First-principles data

AgCu3As4S4 in Pm / PET-OMat-S (machine-learned potential) / bulk modulus K: 61 GPa